DFT results

1. TlPaSe3 in R-3: r2SCAN+rVV10 energy of formation -1.20 eV/atom
2. Na3RuO5 in P3121: r²SCAN energy of formation -1.40 eV/atom
3. C10H10CuN2O6P2 in P-1: r2SCAN+rVV10 energy of formation -0.58 eV/atom
4. TaIr5Ga4 in P4/mmm: r²SCAN energy of formation -0.52 eV/atom